Cl6InMnPu [P-31c, trigonal] by r2SCAN+U+rVV10 shifted to the HSE06 gap => energy at which direct absorption first reaches 1 per micrometre 3.90 eV, theoretical blueshift of the absorption onset from the bandgap 0.74 eV, energy at which direct absorption first reaches 10 per micrometre 5.76 eV, direct absorption coefficient at 589 nm 0.00 per μm, limiting efficiency of a 0.5-micrometre-thick solar cell based on the direct absorption spectrum 0.5 %
KNa2AuO2 [Pnnm] by r2SCAN shifted to the HSE06 gap => energy at which direct absorption first reaches 1 per micrometre 3.79 eV, theoretical blueshift of the absorption onset from the bandgap 0.23 eV, energy at which direct absorption first reaches 10 per micrometre 4.12 eV, direct absorption coefficient at 589 nm 0.00 per μm, limiting efficiency of a 0.5-micrometre-thick solar cell based on the direct absorption spectrum 0.4 %
BaCaO4Si [P21/m, monoclinic] by r2SCAN shifted to the HSE06 gap => energy at which direct absorption first reaches 1 per micrometre 6.45 eV, theoretical blueshift of the absorption onset from the bandgap 0.21 eV, energy at which direct absorption first reaches 10 per micrometre 7.21 eV, direct absorption coefficient at 589 nm 0.00 per μm, limiting efficiency of a 0.5-micrometre-thick solar cell based on the direct absorption spectrum 0.0 %
Cl7ThTl3 [Cm, monoclinic] by r2SCAN+rVV10 shifted to the HSE06 gap => energy at which direct absorption first reaches 1 per micrometre 4.92 eV, theoretical blueshift of the absorption onset from the bandgap 0.15 eV, energy at which direct absorption first reaches 10 per micrometre 5.07 eV, direct absorption coefficient at 589 nm 0.00 per μm, limiting efficiency of a 0.5-micrometre-thick solar cell based on the direct absorption spectrum 0.0 %